DFT results

atomic H on Si-terminated tetragonal WSi2(112) with 4.8 CH per nm² preadsorbed (supercell area of 1.24 nm²) was studied in rev-vdW-DF2 (remark: the surface itself rearranges), where its smallest bond length between H of the adsorbate and Si of the surface equals 1.51 Å.
atomic H adsorbed on Si-terminated MnP-type RhSi(011) (axes b < a < c) precovered with 10.1 Si per nm² (supercell area of 1.58 nm²) was studied in rev-vdW-DF2 (remark: the surface itself rearranges; the search may have missed a lower arrangement of the layer), where its smallest bond length between H of the adsorbate and Si of the surface equals 1.50 Å.